DFT results

| Crystal | Space group | Method | Electronic DOS in a window of about ±0.4 eV centered on the Fermi energy [states/eV per atom] |
|---|---|---|---|
| ordered In$_{0.5}$Ga$_{0.5}$As | Fd$\bar{3}$m | OFR2 | 0.548 |